Calculated properties

We ran hybrid DFT (HSE06) on S on Si's site next to Te on Si's site in diamond cubic Si (space group Fd-3m) (in its lowest form at each charge) and found that its transition level above valence band (+2/+1) is 0.80 eV, its pressure coefficient of the transition level's height above the valence band (+2/+1) is -9 meV/GPa and its pressure coefficient of the transition level's depth below the conduction band (+2/+1) is -9 meV/GPa.
When Si2Cl6 on Co/Si-terminated CoSi(100) with 20.5 preadsorbed Co atoms/nm² (slab cell with a surface area of 1.17 nm²) is calculated with rev-vdW-DF2 (remark: it may split as it lands), the shortest bond from adsorbate Cl to surface Co is 2.40 Å, the longest Cl-Si bond length within the adsorbate is 2.09 Å and the Si-Si bond length within the adsorbate is 2.36 Å.
We ran r²SCAN on r²SCAN+rVV10 geometries on a surface Si atom (bonded to Si and 2 Ge, and to C of the adsorbate; 0.5 Å below the adsorbate-free surface's top heavy atom) beside intact adsorbed C2H4 on buckled-dimer Si0.5Ge0.5(100)p(2×2) surface without adsorbates (θ = 0.82 nm⁻²) (remark: one random arrangement of the alloy) and found that its Bader charge of Si (ground state) is 0.76 e and its Bader charge of Si (with the core hole, counting its charge) is -0.36 e.
We ran r²SCAN-D4//ωB97X-D3(BJ) on the gas-phase dissociative ionization e⁻ + Sc(tBu)Cl2 → Sc(tBu)Cl + Cl⁺ + 2 e⁻ (remark: not checked against measurements) and found that its thermochemical threshold energy at 0 K is 18.42 eV.
We ran DFT (r2SCAN) on a Zn atom (neighbours O at 1.97, 1.99 and 2.00 Å; H at 1.58 Å; nearest metal Zn at 2.91 Å; 1.58 Å from the defect) at an O vacancy holding one H (charge -1; as H on metal; the missing O was bonded to 1 In, 1 Ga and 2 Zn; nearest metals In at 1.7 Å, Zn at 2.1 Å, Zn at 2.2 Å, Ga at 2.6 Å and Ga at 3.5 Å) in non-crystalline In–Ga–Zn oxide with [In]:[Ga]:[Zn] = 1:1:2 (remark: such values missed their lab check; a learned potential made the glass; metals trap two of the electrons, and in HSE06 such forms are almost never as stable as charge +1) and found that its quadrupole coupling C_Q of ⁶⁷Zn is -18.6 MHz and its field-gradient asymmetry η is 0.24.
We ran rev-vdW-DF2 on RuCl2(CO)3 adsorbed on Ru(0001) with an Al precoverage of 13.2 nm⁻² (slab cell with a surface area of 1.59 nm²) (remark: this method missed its lab check on clean surfaces; an adsorbed state may be short-lived; it may split as it lands; the search may have missed a lower arrangement of the layer) and found that its adsorption energy (negative if bound) is -3.77 eV.
We ran r²SCAN with semicore states on an In atom (bonded to 6 O at 2.08 to 2.58 Å) in amorphous In-Zn oxide (In:Zn = 5:1) (defect-free, quenched sample 7) (remark: such values missed their lab check, which had only other elements; a learned potential made the glass) and found that its quadrupole coupling C_Q of ¹¹⁵In is -262 MHz.
We ran r²SCAN ΔSCF on r²SCAN+rVV10 geometries on a surface W atom (bonded to 10 W, and to S of the adsorbate; level with the adsorbate-free surface's top heavy atom; one of 3 alike) beside reacted SOCl2 (split into S (on W), O (on W) and 2 × Cl (on W)) on bare W(110) surface (θ = 0.88 nm⁻²) (remark: its lab check passed, but had no case like this; other products may be lower) and found that its core-level W 4f7/2 binding energy (from the Fermi level, calibrated to one measured line) is 31.27 eV, its core-level W 4f7/2 binding-energy shift (relative to the substrate's own line) is -0.12 eV, its initial-state part of the W 4f7/2 shift (relative to the substrate's own line) is 0.00 eV and its final-state (screening) part of the W 4f7/2 shift (relative to the substrate's own line) is -0.12 eV.
When a Zn atom (bonded to 4 O; 2.04 Å from the defect) at an O vacancy holding two H (charge +2; as one H on metal and a hydroxyl; the missing O was bonded to 4 Zn; nearest metals Zn at 1.9 Å, Zn at 1.9 Å, Zn at 2.0 Å, Zn at 2.0 Å and Ga at 3.6 Å) in non-crystalline In–Ga–Zn oxide with [In]:[Ga]:[Zn] = 5:1:6 is calculated with DFT (r2SCAN) (remark: such values missed their lab check; a learned potential made the glass), the quadrupole coupling C_Q of ⁶⁷Zn is 37.2 MHz and the field-gradient asymmetry η is 0.30.
We ran HSE06 ΔSCF on r²SCAN+rVV10 geometries on an N atom (in C8H25N4Sn; bonded to 2 C and Sn, and to Hf of the surface) of reacted Sn(NMe2)4 (turned into C8H25N4Sn (with H from the slab, on Hf and O)) on HfO2(-111) (monoclinic, hydroxylated, 2.3 terminal OH + 2.3 bridging OH + 2.3 H2O per nm²) (θ = 0.76 nm⁻²) (remark: not checked against measurements; other products may be lower) and found that its core-level N 1s binding-energy shift (relative to N bonded to 2 C and Sn in gaseous Sn(NMe2)4) is -0.40 eV.
We ran binary-encounter-Bethe (BEB) theory on G0W0 levels//ωB97X-D3(BJ) on gaseous Fe(dmbd)(CO)3 (name: tricarbonyl(2,3-dimethylbutadiene)iron) (remark: not checked against measurements) and found that its total electron-impact ionization cross section at 8 eV is 0.00372 Å², its total electron-impact ionization cross section at 10 eV is 0.586 Å², its total electron-impact ionization cross section at 12 eV is 1.49 Å², its total electron-impact ionization cross section at 15 eV is 3.43 Å², its total electron-impact ionization cross section at 20 eV is 8.99 Å² and its total electron-impact ionization cross section at 30 eV is 18.0 Å².
When the reaction Si-O + HBr → Si-Br + H-O of one molecule with one Si-O bond in non-crystalline La2Si2O7 (single reaction site picked for a low TS: breaking bond 1.66 Å, first shell of attacked Si 4 O, first shell of leaving O 2 Si, angle at leaving atom 123°) is calculated with r²SCAN+rVV10 (remark: barely checked against measurements; a learned potential made the glass; other bonds change too; probably about 0.2 eV too low, to judge by coupled cluster on molecules; the search is unsure in glasses with a metal; the highest of 2 saddles; the molecule is no longer intact at the start), the activation barrier (from the molecule's lowest state beside the bond) is 0.45 eV.
When an ordered monolayer of the amine C12H27N (R-NH2 → RNH2*, R = dodecyl) on bare (001) surface of the monoclinic polymorph of ZrO2 is calculated with r²SCAN+rVV10 on rev-vdW-DF2 geometries (remark: not checked against measurements; the surface may rebuild to a lower form; a small difference, which magnifies errors; at one density or more, includes a rearrangement of the surface), the reaction energy per added molecule (on going from 2.48 to 3.73 per nm², negative if favourable) is -2.3 eV.
We ran RPBE on CuI (space group F-43m) and found that its lattice constant a is 6.190 Å.
We ran ωB97X-D3(BJ) on the gas-phase ligand exchange AlH2Cl + SiH4 → AlH3 + SiH3Cl and found that its Al-Cl distance (reacting bond in the first reactant) is 2.10 Å, its Al-Cl Mayer bond order (reacting bond in the first reactant) is 1.18, its Hirshfeld charge on the Al in the first reactant is 0.52 e, its Si-H distance (reacting bond in the second reactant) is 1.48 Å, its Si-H Mayer bond order (reacting bond in the second reactant) is 0.96 and its Hirshfeld charge on the Si in the second reactant is 0.29 e.
We ran r²SCAN molecular dynamics on the recoil ejection of InF from the surface of fluorinated bixbyite In2O3(111), with 10.1 F per nm² (In at z_top − 1.32 Å (z_top = highest atom), InF kicked as one unit along the outward normal with its shared ligands, bonded to the surface via 2 In-O, 3 In-F and 1 F-In, A = 1.78 nm², T = 0 K, 11.77 eV recoil, single trajectory) and found that its angle of its flight from the normal (as the InF4 comes clear) is 13 degrees, its kinetic energy of its lateral motion (as the InF4 comes clear) is 0.12 eV, its kinetic energy of its rotation and vibration (as the InF4 comes clear) is 1.10 eV, its kinetic energy of the slab (as the InF4 comes clear) is 0.67 eV and its largest displacement in the slab (as the InF4 comes clear) is 0.58 Å.